Within r2SCAN+rVV10, Os grown pseudomorphically on Ni(111) (θ = 3 ML) (remark: the program warned about an electronic state) is found to have a surface work function of 5.39 eV, a closest film–substrate contact to Ni, first film layer of 2.59 Å, an average Bader charge of the first-layer atoms of -0.05 e, a surface-layer spin moment per atom, magnitude, from Hirshfeld analysis of 0.00 μB and a d-band center (ε<sub>d</sub>) of the topmost layer relative to E<sub>F</sub> of -2.34 eV.